DFT-PBEsol predicts that Ru3Al5 (P2/m) has a resistivity at 300 K of 33.1 μΩ cm.
DFT-PBEsol predicts that Pt3Au (P-6m2) has a resistivity at 300 K of 15.2 μΩ cm.
DFT-PBEsol predicts that Mo2Nb3N5 (P-6m2) has a resistivity at 300 K of 77.1 μΩ cm.
DFT-r2SCAN gives Ta3Mo (P2/m) a resistivity at 300 K of 16.5 μΩ cm.
DFT-PBEsol gives Li2IrSb (F-43m) a resistivity at 300 K of 17.9 μΩ cm.
DFT-PBEsol predicts that TiHfCAs (P6_3mc) has a resistivity at 300 K of 44.6 μΩ cm.
DFT-r2SCAN predicts that HfIr2Zn (Fm-3m) has a resistivity at 300 K of 8.7 μΩ cm.
DFT-r2SCAN gives ZrTi2Ru (P4mm) a resistivity at 300 K of 71.3 μΩ cm.
DFT-PBEsol predicts that Sr2CuSi (Amm2) has a resistivity at 300 K of 42.2 μΩ cm.
DFT-PBEsol predicts that Hf2Zr2N3 (I4/mmm) has a resistivity at 300 K of 31.5 μΩ cm.
DFT-r2SCAN predicts that TaSiP (P4/nmm) (fixed TaSiAs cell) has a resistivity at 300 K of 56.8 μΩ cm.
DFT-PBEsol predicts that Ta2ZrV2N5 (P3m1) (fixed Ta2NbV2N5 cell) has a resistivity at 300 K of 26.6 μΩ cm.
DFT-r2SCAN predicts that SrMg2Sn2 (I4/mmm) has a resistivity at 300 K of 48.4 μΩ cm.
DFT-r2SCAN gives WMo2 (Cmme) (on the lattice of NbMo2) a resistivity at 300 K of 7.2 μΩ cm.
DFT-PBEsol predicts that PtRuCuAl3 (Pmm2) has a resistivity at 300 K of 21.0 μΩ cm.
DFT-r2SCAN predicts that Ba2GaO4 (I4/mmm) (remark: doubtful) has a resistivity at 300 K of 91.0 μΩ cm.